amorphous In2O3, O atom (bonded to 4 In; 3.57 Å from the defect) at an O vacancy (charge +2; the missing O was bonded to 4 In; nearest metals In at 2.1 Å, In at 2.2 Å, In at 2.9 Å, In at 3.0 Å and In at 3.9 Å) by HSE06 on r²SCAN geometries (remark: such values missed their lab check; a learned potential made the glass) → nuclear quadrupole coupling constant C_Q of ¹⁷O 3.10 MHz
otherwise clean Si(001)-2×1, band of the Ge-H stretch of GeH bonded to Ge and two Si (one mode per cell) at the reacting site before the step Cl* + H* → HCl(g) (at the two atoms of one dimer (Ge-Cl and Ge-H)), 2.4 nm² cell by GGA-PBEsol → average bond length for the stretching mode 1.543 Å
the gas-phase dissociative ionization e⁻ + GeBr2I2 → GeBr2I⁺ + I + 2 e⁻ by B2GP-PLYP-D3(BJ)//ωB97X-D3(BJ) (remark: not checked against measurements) → thermochemical onset at 0 K 10.27 eV
AlMe3 adsorbed on α-quartz SiO2(0001) with 9.7 F per nm², coverage 0.70 per nm², intact by r²SCAN+rVV10 (remark: not checked against measurements; counts from the monomer, though the vapour can be largely dimers; at best metastable, as a reacted form is lower in r2SCAN+rVV10) → adsorption energy (negative if bound) -0.46 eV
a-InGaZnO$_{4}$ obtained at a quenching rate of 3 K ps⁻¹, O atom (bonded to 1 In and 2 Ga at 1.82 to 2.23 Å), defect-free, quenched sample 4 by HSE06 on r²SCAN geometries (remark: such values missed their lab check; a learned potential made the glass) → nuclear quadrupole coupling constant C_Q of ¹⁷O 5.57 MHz
surface step MoCl$_{4}$* + Si* ⟶ MoCl$_{3}$* + SiCl* on tetragonal MoSi$_{2}$(112) terminated by Si by harmonic transition-state theory on RPBE//rev-vdW-DF2 (remark: the surface itself rearranges) → lg(k$_{f}$/s⁻¹) at 200 °C, site-normalised, unit coverages 3.2, lg(k$_{f}$/s⁻¹) at 300 °C, site-normalised, unit coverages 4.7, lg(k$_{f}$/s⁻¹) at 400 °C, site-normalised, unit coverages 5.8, 300 °C reverse rate constant per site at unit coverages, log10(k/s⁻¹) -9.5
amorphous Al$_{2}$O$_{3}$ with 7.2 OH/nm², PH3 adsorbed, 1.11 nm² cell by transition-state theory on r²SCAN+rVV10 (remark: not checked against measurements; includes a surface proton's move; one patch of a glass that a learned potential made; the slab has a lower form) → Arrhenius activation energy of molecular desorption at 250 °C 0.37 eV, log10(A$_{des}$ / s⁻¹) for molecular desorption at 250 °C 14.7, log10 of the molecular desorption rate constant in s⁻¹ at 150 °C 10.3, log10 of the molecular desorption rate constant in s⁻¹ at 250 °C 11.2, log10 of the molecular desorption rate constant in s⁻¹ at 350 °C 11.7, log10 of the molecular desorption rate constant in s⁻¹ at 450 °C 12.1
gaseous VOF2⁻, triplet, anion of: difluorooxovanadium by r²SCAN-D4//ωB97X-D3(BJ) (remark: the singlet is spin-contaminated, so the true gap may differ much) → singlet energy relative to the triplet (without ZPE) 0.17 eV